Q: What does PBEsol on HSE06 geometries give for the Mn–Sc complex (Mn_Ga–Sc_Ga) in wurtzite gallium mononitride (P6_3mc, no. 186) (charge -1, spin 5/2, about Cs symmetry, nucleus: Sc with 4 N at 2.02 to 2.07 Å, part of the defect, 3.2 Å from the atom with the most spin) (remark: transition-metal guests' couplings missed their lab check)?
A: The isotropic ⁴⁵Sc hyperfine coupling a is 0.43 MHz and the axial ⁴⁵Sc hyperfine coupling b (A∥ = a + 2b) is 0.52 MHz.

Q: What does PBEsol on HSE06 geometries give for the Sc–Ti complex (Sc_Hf–Ti_Hf) in ordered Hf0.5Zr0.5O2 (Pc, no. 7) (polar orthorhombic phase, Hf and Zr in alternate (001) planes, charge 0, spin 1/2, about C1 symmetry, nucleus: Sc with 7 O at 2.10 to 2.32 Å, part of the defect, 2.16 Å from the atom with the most spin) (remark: transition-metal guests' couplings missed their lab check; a lower, rearranged state exists)?
A: The isotropic ⁴⁵Sc hyperfine coupling a is -10.8 MHz and the axial ⁴⁵Sc hyperfine coupling b (A∥ = a + 2b) is 0.19 MHz.

Task: estimate the DD-PBE0 on HSE06 geometries result for Sc on Hf's site next to Ta on Hf's site in HfO2 (Pca21) (charge +1, spin 1/2, about C1 symmetry, nucleus: Sc with 7 O at 2.10 to 2.30 Å, part of the defect, 2.15 Å from the atom with the most spin) (remark: transition-metal guests' couplings missed their lab check; the electron may be partly the host's own).
Answer: isotropic ⁴⁵Sc hyperfine coupling a -14.5 MHz and axial ⁴⁵Sc hyperfine coupling b (A∥ = a + 2b) -0.36 MHz

Task: estimate the DD-PBE0 on HSE06 geometries result for the Sc–F complex (Sc_Si–F_i) in 4H-carborundum (4H polytype, charge -1, spin 1/2, on the quasi-cubic site of Si, about C1 symmetry, nucleus: Sc with 1 F at 2.11 Å and 4 C at 2.11 to 2.26 Å, part of the defect, 2.26 Å from the atom with the most spin) (remark: transition-metal guests' couplings missed their lab check; this charge is never the stable one).
Answer: isotropic ⁴⁵Sc hyperfine coupling a 33.4 MHz and axial ⁴⁵Sc hyperfine coupling b (A∥ = a + 2b) 27.8 MHz